When the Pd2NiTe2 (010) surface (Ibam, No. 72) (22.5 Å slab) is calculated with BEEF-vdW, the density of states within about 0.2 eV of the Fermi level is 0.556 states/eV per atom.

When the TaSnSe2 (11-20) surface (P-6m2, No. 187) (6.8 Å slab) is calculated with r2SCAN+SOC, the density of states within about 0.2 eV of the Fermi level is 0.351 states/eV per atom.

We ran LDA on a thin film exposing the (0001) face of Au2In3 (≈13 Å thick, In → Sn substitution at the outermost In sites) and found that its density of states within about 0.2 eV of the Fermi level is 0.507 states/eV per atom.

When the Mn6Co5Ge (010) surface (Cmmm, No. 65) (18.1 Å slab) is calculated with r²SCAN, the density of states within about 0.2 eV of the Fermi level is 0.517 states/eV per atom, the spin polarisation near the Fermi level is 3.81 % and the largest spin moment on one atom is 3.769 μB.

We ran r²SCAN on a 2D slab of Zr2TiMoSe8 (C2/m, No. 12) (layer number N = 1) (remark: doubtful) and found that its density of states within about 0.2 eV of the Fermi level is 0.526 states/eV per atom.

When the BaZn2Bi2 (10-11) surface (P-3m1, No. 164) (10.8 Å slab) is calculated with optPBE-vdW, the density of states within about 0.2 eV of the Fermi level is 0.048 states/eV per atom.

When the Cu11Al (10-10) surface (P-62m, No. 189) (7.6 Å slab) is calculated with PBEsol (remark: doubtful), the density of states within about 0.2 eV of the Fermi level is 0.402 states/eV per atom.

When RuCo2Ni2 (C2/m, No. 12) is calculated with AM05, the density of states within about 0.2 eV of the Fermi level is 1.432 states/eV per atom, the spin polarisation near the Fermi level is -20.56 % and the largest spin moment on one atom is 1.429 μB.

We ran HSE06 on the Zr2TiRuN4 (010) surface (P21/m, No. 11) (8.0 Å slab) and found that its density of states within about 0.2 eV of the Fermi level is 0.186 states/eV per atom.

We ran r²SCAN on SrZn2GeSi (I4mm, No. 107) and found that its density of states within about 0.2 eV of the Fermi level is 0.167 states/eV per atom.

We ran PBEsol on PdNi2Sn4 (C2/m) and found that its density of states within about 0.2 eV of the Fermi level is 0.378 states/eV per atom.

When Pt7Au2 (P-31m) is calculated with PBEsol, the density of states within about 0.2 eV of the Fermi level is 1.338 states/eV per atom, the shear modulus (Hill average) is 60.56 GPa, the Young's modulus (Hill average) is 168.7 GPa, the elastic constant C11 is 366.1 GPa, the elastic constant C12 is 213.9 GPa and the elastic constant C13 is 206.0 GPa.

We ran HSE06 on LaNiGeN (P4/nmm, No. 129) and found that its density of states within about 0.2 eV of the Fermi level is 0.367 states/eV per atom.

When CoAl6Ge2 (P-62m, No. 189) is calculated with r²SCAN, the density of states within about 0.2 eV of the Fermi level is 0.191 states/eV per atom.

We ran BEEF-vdW on a thin film exposing the (0001) face of V (≈11 Å thick, V → Ti substitution at the outermost V sites) and found that its density of states within about 0.2 eV of the Fermi level is 1.676 states/eV per atom.

When the NbPd4 (100) surface (I4/m, No. 87) (9.4 Å slab) is calculated with WC, the density of states within about 0.2 eV of the Fermi level is 0.677 states/eV per atom.